First-principles data

Task: estimate the r²SCAN+rVV10 result for PtAu2F8 (P-1).
Answer: closest Pt–F contact distance 1.93 Å and closest Au–F contact distance 1.96 Å

Task: estimate the r2SCAN result for Sr3AgSi2 (Pnma).
Answer: closest Ag–Si contact distance 2.64 Å and closest Sr–Ag contact distance 3.20 Å

Q: What does r²SCAN+U give for KCd2MoF8 (P2/m, #10)?
A: The closest Mo–F contact distance is 2.06 Å, the closest Cd–F contact distance is 2.21 Å and the closest K–F contact distance is 2.46 Å.

Q: What does r2SCAN give for ErAg2In (Fm-3m, #225)?
A: The closest Ag–In contact distance is 2.99 Å and the closest Er–Ag contact distance is 2.99 Å.

Task: estimate the r²SCAN+rVV10 result for RbCd2PuCl8 (P-1).
Answer: closest Cd–Cl contact distance 2.53 Å, closest Pu–Cl contact distance 2.71 Å and closest Rb–Cl contact distance 3.16 Å

Task: estimate the r2SCAN result for Mg2AgAuGa (P21/m, #11).
Answer: closest Ag–Ga contact distance 2.61 Å, closest Au–Ga contact distance 2.67 Å, closest Mg–Ag contact distance 2.77 Å and closest Mg–Ga contact distance 2.85 Å

Q: What does r²SCAN+rVV10 give for Ta3Se8Br6 (P-1, #2)?
A: The nearest-neighbour spacing d(Se–Se) is 2.35 Å, the closest Ta–Br contact distance is 2.49 Å and the closest Ta–Se contact distance is 2.59 Å.

Q: What does r2SCAN give for KSbBr2F4 (P42/m, #84)?
A: The closest Sb–F contact distance is 1.92 Å, the closest Sb–Br contact distance is 2.50 Å and the closest K–F contact distance is 2.65 Å.

Q: What does r2SCAN give for Cs2EuF6 (P-3m1, #164)?
A: The closest Eu–F contact distance is 2.13 Å and the closest Cs–F contact distance is 3.06 Å.

Q: What does r²SCAN+rVV10 give for Na3PaNp2Se6 (C2/m, #12)?
A: The closest Pa–Se contact distance is 2.90 Å, the closest Np–Se contact distance is 2.95 Å and the closest Na–Se contact distance is 2.99 Å.

Task: estimate the r2SCAN result for Fe2VSn (Fm-3m).
Answer: closest Fe–Sn contact distance 2.61 Å and closest Fe–V contact distance 2.61 Å

Q: What does r2SCAN give for Ca4NiZn (C2/c)?
A: The closest Ca–Ni contact distance is 2.93 Å and the closest Ca–Zn contact distance is 3.15 Å.

Q: What does r2SCAN give for VMn4Ga (C2/m)?
A: The nearest-neighbour spacing d(Mn–Mn) is 2.60 Å, the closest V–Mn contact distance is 2.63 Å and the closest Mn–Ga contact distance is 2.67 Å.

Q: What does r2SCAN give for MnFe5Pt6 (Cmmm, #65)?
A: The closest Fe–Pt contact distance is 2.64 Å and the closest Mn–Pt contact distance is 2.68 Å.

Q: What does r2SCAN give for Rb4SrPu3O12 (Im-3m, #229)?
A: The closest Pu–O contact distance is 1.89 Å, the closest Sr–O contact distance is 2.45 Å and the closest Rb–O contact distance is 3.07 Å.

Q: What does r2SCAN give for Bi2Ta6O19 (P63/mcm, #193)?
A: The closest Ta–O contact distance is 1.91 Å and the closest Bi–O contact distance is 2.25 Å.

Task: estimate the r2SCAN result for CaAuZn (Imm2, #44).
Answer: closest Au–Zn contact distance 2.60 Å, closest Ca–Zn contact distance 3.10 Å and closest Ca–Au contact distance 3.13 Å

Task: estimate the r2SCAN result for Ce2PuTaN6 (P21/c, #14).
Answer: closest Ta–N contact distance 2.07 Å, closest Pu–N contact distance 2.18 Å and closest Ce–N contact distance 2.29 Å

Task: estimate the r2SCAN result for PtAuAl4 (P4/mmm).
Answer: closest Pt–Al contact distance 2.55 Å and closest Au–Al contact distance 2.61 Å

Task: estimate the r2SCAN result for CsGa3 (I-4m2, #119).
Answer: nearest-neighbour spacing d(Ga–Ga) 2.46 Å, closest Cs–Ga contact distance 3.69 Å and nearest-neighbour spacing d(Cs–Cs) 3.74 Å

Task: estimate the r2SCAN result for Ca8RhAu2 (C2/m, #12).
Answer: closest Ca–Au contact distance 2.99 Å and closest Ca–Rh contact distance 3.02 Å

Q: What does r2SCAN give for Ca2FeNi3As4 (P-4m2, #115)?
A: The closest Ni–As contact distance is 2.36 Å, the closest Fe–As contact distance is 2.44 Å and the closest Ca–As contact distance is 3.13 Å.

Q: What does r²SCAN+U give for NiAuO2 (R-3m, #166)?
A: The closest Ni–O contact distance is 1.99 Å and the closest Au–O contact distance is 2.00 Å.

Task: estimate the r²SCAN+rVV10 result for Ca5PbSe6 (C2/m, #12).
Answer: closest Ca–Se contact distance 2.92 Å and closest Pb–Se contact distance 3.04 Å

Q: What does r2SCAN give for TiNiPdAl (F-43m, #216)?
A: The closest Ni–Al contact distance is 2.62 Å, the closest Ti–Ni contact distance is 2.62 Å and the closest Ti–Pd contact distance is 2.62 Å.

Task: estimate the r²SCAN+rVV10 result for NiSe5 (Cmmm).
Answer: closest Ni–Se contact distance 2.42 Å and nearest-neighbour spacing d(Se–Se) 2.62 Å

Q: What does r²SCAN+rVV10 give for Ba2InAlSe5 (Cmc21, #36)?
A: The closest Al–Se contact distance is 2.35 Å, the closest In–Se contact distance is 2.60 Å and the closest Ba–Se contact distance is 3.21 Å.

Task: estimate the r²SCAN+U result for Cu2Fe3P6TeO24 (P1, #1).
Answer: closest P–O contact distance 1.49 Å, closest Cu–O contact distance 1.89 Å, closest Fe–O contact distance 1.90 Å and closest Te–O contact distance 1.90 Å

Task: estimate the r2SCAN result for TiPdAu4 (C2/m, #12).
Answer: nearest-neighbour spacing d(Au–Au) 2.78 Å and closest Ti–Pd contact distance 2.81 Å

Task: estimate the r²SCAN+U result for TlCu2SnF8 (P-1, #2).
Answer: closest Cu–F contact distance 1.96 Å, closest Sn–F contact distance 1.96 Å and closest Tl–F contact distance 2.50 Å

Task: estimate the r2SCAN result for Mg3Ga (I4/mmm, #139).
Answer: closest Mg–Ga contact distance 3.05 Å and nearest-neighbour spacing d(Mg–Mg) 3.05 Å

Task: estimate the r2SCAN result for In5Se (P4/mmm, #123).
Answer: closest In–Se contact distance 3.06 Å and nearest-neighbour spacing d(In–In) 3.29 Å